DFT results

[HSE06 on r2SCAN geometries] amorphous InGaZnO4 generated with a cooling rate of 270 K/ps, O atom (bonded to 1 In, 1 Ga and 1 Zn; 3.41 Å from the defect) at interstitial H (charge +1; as a hydroxyl; nearest metals Ga at 2.4 Å, Zn at 2.4 Å, Zn at 2.6 Å, Zn at 2.9 Å and Zn at 3.2 Å) (remark: such values missed their lab check; a learned potential made the glass): ¹⁷O quadrupole coupling constant (C_Q) = 4.79 MHz
[HSE06 on r2SCAN geometries] amorphous form of Ga2O3, O atom (bonded to 3 Ga; 3.50 Å from the defect) at interstitial H (charge -1; as a hydroxyl; nearest metals Ga at 2.5 Å, Ga at 2.6 Å, Ga at 2.6 Å, Ga at 2.7 Å and Ga at 3.0 Å) (remark: such values missed their lab check; a learned potential made the glass; metals trap two of the electrons, and in HSE06 such forms are almost never as stable as charge +1): ¹⁷O quadrupole coupling constant (C_Q) = 5.34 MHz
[r²SCAN] amorphous In-Ga-Zn-O (In:Ga:Zn = 3:1:2), O atom (bonded to 1 In, 1 Ga and 2 Zn; 3.19 Å from the defect) at an O vacancy holding one H (charge +1; as H on metal; the missing O was bonded to 1 In, 1 Ga and 2 Zn; nearest metals Zn at 2.0 Å, Zn at 2.0 Å, In at 2.5 Å, Ga at 2.9 Å and Ga at 3.2 Å) (remark: such values missed their lab check; a learned potential made the glass): ¹⁷O quadrupole coupling constant (C_Q) = -2.74 MHz, ηQ = 0.28
[HSE06 on r2SCAN geometries] a-Ga-Zn-O (cation ratio Ga:Zn = 1:5), O atom (bonded to 1 Ga and 3 Zn; 3.35 Å from the defect) at an O vacancy holding one H (charge +1; as H on metal; the missing O was bonded to 4 Zn; nearest metals Zn at 1.7 Å, Zn at 2.1 Å, Zn at 2.7 Å, Zn at 2.7 Å and Ga at 3.2 Å) (remark: such values missed their lab check; a learned potential made the glass): ¹⁷O quadrupole coupling constant (C_Q) = -2.39 MHz
[r²SCAN] amorphous In-Ga-Zn oxide (In:Ga:Zn = 5:1:3), O atom (bonded to 2 In, 1 Ga and 1 Zn; 2.93 Å from the defect) at interstitial H (charge -1; as a hydroxyl; nearest metals Zn at 2.3 Å, Zn at 2.6 Å, Zn at 2.6 Å, In at 2.7 Å and Ga at 3.0 Å) (remark: such values missed their lab check; a learned potential made the glass; it may ionize in a larger cell; metals trap two of the electrons, and in HSE06 such forms are almost never as stable as charge +1; the sign means little, as η is near 1): ¹⁷O quadrupole coupling constant (C_Q) = 1.60 MHz, ηQ = 0.97
[r²SCAN] amorphous In-Ga-Zn-O (In:Ga:Zn = 2:2:1), O atom (bonded to 2 In and 1 Ga; 3.91 Å from the defect) at interstitial H (charge -1; as a hydroxyl; nearest metals In at 2.6 Å, In at 2.6 Å, In at 2.7 Å, Ga at 2.8 Å and In at 2.8 Å) (remark: such values missed their lab check; a learned potential made the glass; it may ionize in a larger cell; metals trap two of the electrons, and in HSE06 such forms are almost never as stable as charge +1): ¹⁷O quadrupole coupling constant (C_Q) = 2.82 MHz, ηQ = 0.36
[r2SCAN with semicore states] amorphous In-Ga-Zn-O (In:Ga:Zn = 1:2:1), O atom (bonded to 2 In and 2 Ga at 1.87 to 2.48 Å), quenched, defect-free, sample ID 4 (remark: such values missed their lab check; a learned potential made the glass): ¹⁷O quadrupole coupling constant (C_Q) = 3.00 MHz
[r²SCAN] amorphous In-Ga-Zn-O (In:Ga:Zn = 10:1:1), O atom (bonded to 2 In and 1 Ga; 2.36 Å from the defect) at an O vacancy holding one H (charge +1; as H on metal; the missing O was bonded to 2 In, 1 Ga and 1 Zn; nearest metals In at 2.1 Å, Zn at 2.2 Å, In at 2.2 Å, Ga at 2.4 Å and In at 3.6 Å) (remark: such values missed their lab check; a learned potential made the glass): ¹⁷O quadrupole coupling constant (C_Q) = 4.33 MHz, ηQ = 0.59